crystal & case & theory & remark & result \\
\hline
bilayer of GaSe-type GaInS2 (S-Ga-In-S from the bottom) on PtSe2 midway between AbC AbbA and AbC BccB stacking & sites lettered from the bottom, anions in capitals, strained to a common lattice & HSE06-D3(BJ) on r2SCAN+rVV10 geometries & not checked against measurements & change in electrostatic potential from the bottom vacuum to the top vacuum -363.6 mV \\
hydroxylated (101) face of α-cristobalite SiO2 with 4.9 OH nm⁻² present as single silanols & band of the torsion of OH bonded to Hf (one mode per cell) at the reacting site before the step Hf-O-H* + GaMe3 → Hf-O-GaMe2* + CH4 (earlier: HfCl4 binds at O-H and loses Cl as HCl, then H2O replaces the grafted group's Cl with OH, releasing HCl (three times)), 1.6 nm² cell & rev-vdW-DF2 & not checked against measurements; less sure, as it couples to atoms that were held & integrated IR absorption intensity per cell, polarised along the surface normal 18 km/mol \\